[HSE06] Zr2Ir3PtSi4 [C222, No. 21], Ti(Zr) center, 1 in 6: energy of substitution = 1.35 eV
[PBEsol] Mn3Al2B2 [Cmmm, No. 65]: spin polarisation in the vicinity of the Fermi level = -33.22 %, maximum site-projected spin moment = 1.677 μB